## monoclinic O5Sn2TaTl2 [P2_1/c, No. 14]
r2SCAN results
enthalpy of formation: -1.75 eV atom⁻¹

## orthorhombic Lu2Ru6Sn3W [Immm, No. 71]
r2SCAN results
enthalpy of formation: -0.41 eV atom⁻¹

## monoclinic Cu4Li22O13 [C2/m, No. 12]
r2SCAN results
enthalpy of formation: -1.75 eV atom⁻¹

## monoclinic OsSe6 [C2/c, No. 15]
r²SCAN+rVV10 results
average volume per atom: 24.2 A^3/atom

## CoBr2 [P42/nmc]
r²SCAN+U results
average volume per atom: 29.9 A^3/atom

## orthorhombic dimanganese boride
r2SCAN results
energy liberated on incorporation of N2: 3.64 eV per molecule
first-step N2 uptake by mass: 11.6 %

## TiTc [Pm-3m], (221) surface
r2SCAN results
surface energy γ: 2.88 J/m^2

## InS [R-3m]
r²SCAN+rVV10 results
D_calc: 5.22 g/cm^3
cohesive energy per atom: 3.47 eV atom⁻¹
observed: InS (orthorhombic, Pnnm): density = 5.2 g/cm³ (298 K)

## AgInS2 [P3m1]
r2SCAN results
enthalpy of formation: -0.55 eV atom⁻¹

## orthorhombic Fe2MoO6 [Pbcn, No. 60]
r²SCAN+U results
maximum magnetic moment on an individual atom: 3.76 μ_B
magnetisation μ0M: 0.00 T
energy of the lowest non-ferromagnetic order relative to the ferromagnetic state: -199.8 meV per magnetic atom

## beta-copper(II) niobate
r²SCAN+U results
theoretical minimum direct band gap: 2.40 eV

## tetragonal CoFeMn2 [P4/nmm, No. 129]
r2SCAN results
D_calc: 7.33 g/cm^3
ΔE vs. competing phases: 45 meV per atom
cohesive energy per atom: 4.09 eV atom⁻¹
density of states at the Fermi energy: 0.45 per eV per atom

## trigonal BP5Si3 [P3m1, No. 156]
r²SCAN+rVV10 results
D_calc: 2.68 g/cm^3
ΔE vs. competing phases: 103 meV per atom
cohesive energy per atom: 4.42 eV atom⁻¹
density of states at the Fermi energy: 0.06 per eV per atom

## TiRhBi3 [Cmmm], (010) surface
r²SCAN+rVV10 results
surface energy γ: 0.27 J/m^2

## monoclinic FeO6SnTi [P2/m, No. 10]
r²SCAN+U+rVV10 results
maximum magnetic moment on an individual atom: 3.94 μ_B
magnetisation μ0M: 0.00 T
energy of the lowest non-ferromagnetic order relative to the ferromagnetic state: -108 meV per magnetic atom

## monoclinic AlBNa2O4 [P2_1/c, No. 14]
r2SCAN results
magnetic moment: 0.00 μB per atom